HSE predicts that ordered Cd₀.₅Zn₀.₅Te₀.₅Se₀.₅ (space group R3m) has a computed E_gap of 1.65 eV.
r2SCAN shifted to the HSE06 gap predicts that Er2 S4 Sr1 (space group Pnma) has a refractive index n (λ → ∞) of 2.33, a clamped-ion dielectric permittivity ε(∞) of 5.43, a n(589 nm) of 2.44, an optical birefringence (λ → ∞) of 0.050, an optical birefringence at 589 nm of 0.063 and an absorption threshold for vertical transitions at α = 1 μm⁻¹ of 3.52 eV.
r²SCAN predicts that Co2 Ge2 Sc1 Zn1 (space group P3̄m1) has a formation energy of -0.34 eV/atom.
r²SCAN predicts that Ag2 Ga1 In2 (space group C2/m) has a Ga 4s electron count per atom (filled states) of 1.3, a normalized first moment of the occupied Ga 4s projected density of states about E_F of -6.22 eV, a Ga 4p electron count per atom (filled states) of 2.2 and a normalized first moment of the occupied Ga 4p projected density of states about E_F of -3.73 eV.
r2SCAN+U gives Bi1 Cu3 Ni4 O12 (space group Im3̄) a magnitude of the spin contribution to the nickel magnetic moment in the presence of SOC of 1.17 μB and a net μ_spin (SOC) of 4.00 μB per formula unit.
r2SCAN+rVV10 shifted to the HSE06 gap gives Ag1 Hg5 O6 (space group P1̄) a computed absorption onset energy minus bandgap of 0.28 eV, an absorption threshold for vertical transitions at α = 10 μm⁻¹ of 1.73 eV, a coefficient of direct absorption for 589 nm light of 5.2 per μm and an ideal solar cell efficiency η (thickness L = 0.5 μm, direct absorption) of 23.5 %.
r2SCAN+rVV10 predicts that C₂₄H₁₆Cl₂CuN₂O₄ (space group P1̄) has a hull distance of 274 meV per atom, an E_coh of 5.27 eV/atom and a ρ of 1.70 g/cm^3.
r²SCAN gives Fe1 Y3 Zn1 (space group C2/m) a C44 of 21.1 GPa, a C55 of 16.4 GPa, a C66 of 21.0 GPa, a C15 of -9.7 GPa, a C25 of 1.4 GPa and a C35 of 0.0 GPa.
r²SCAN predicts that C40 TiSi₂ has a plasma frequency of 5.02 eV, a Fermi velocity v_F (rms) of 5.84 ×10⁵ m/s, a resistivity–mean free path product (ρλ) of 11.9 ×10⁻¹⁶ Ω m², a smallest intraband plasma frequency of 4.38 eV, a highest plasma frequency ω_p in any direction of 5.31 eV and a product of resistivity and electron mean free path along the most favourable axis of 10.5 ×10⁻¹⁶ Ω m². Experimentally, TiSi2 (Fddd) has a plasma energy of 4.2 eV (optical).
r2SCAN+rVV10 predicts that Mn1 Se4 V1 (space group P2/m) has a volume of 20.8 A^3/atom.
r²SCAN predicts that Li2TlPS4 (space group I-42m) has a bandgap (r2SCAN, SOC not included) of 2.33 eV.
r2SCAN+rVV10 gives Y4BiAsTe2 (space group P2/m) a R at λ = 450 nm of 31 %, a R at λ = 550 nm of 29 %, a R at λ = 633 nm of 26 % and a R at λ = 650 nm of 25 %.